Simulation summary

formula	system	method	remark	Fermi-referenced Mo 3d5/2 XPS binding energy calibrated to a single measured peak [eV]	ΔBE(Mo 3d5/2) vs. the substrate peak [eV]	initial-state Mo 3d5/2 chemical shift referenced to the substrate signal [eV]	final-state contribution to the Mo 3d5/2 core-level shift relative to the substrate peak [eV]
Mo(110), with half a layer of O in threefold hollows (2×1)	surface Mo atom (bonded to 2 O and 10 Mo, and to Cl of the adsorbate; 1.1 Å below the adsorbate-free surface's top heavy atom; one of 2 alike) beside reacted TaCl5 (split into Cl4Ta (on Mo and O) and Cl (on Mo)), coverage 0.89 per nm²	r²SCAN ΔSCF on r²SCAN+rVV10 geometries	its lab check passed, but had no case like this; other products may be lower	228.28	0.39	0.45	-0.06